{"formula": "gaseous Y(SMe)3", "case": "name: tris(methanethiolato)yttrium", "xc": "ωB97X-D3(BJ)", "center–ligand internuclear distance R(Y–S) [Å]": 2.518, "bond angle ∠(S–Y–S) [°]": 120}